First-principles data

Task: estimate the r2SCAN+rVV10 result for Pb2PoTe [R-3m].
Answer: net magnetic moment μ 0.00 μ_B/atom